Computed values

Within r2SCAN shifted to the HSE06 gap, KC3O4N5 in P21/c is found to have a calculated absorption onset relative to the band gap of 0.09 eV, a direct absorption onset at α = 10 μm⁻¹ of 2.87 eV, an optical absorption coefficient for vertical transitions at a wavelength of 589 nm of 0.00 per μm and an ideal PCE at 0.5 μm absorber thickness (direct transitions only) of 7.8 %.

the barium cobalt osmium oxide Ba4CoOs2O12 in R-3m was studied in r2SCAN+U, where its N(EF) with SOC equals 0.28 per eV per atom.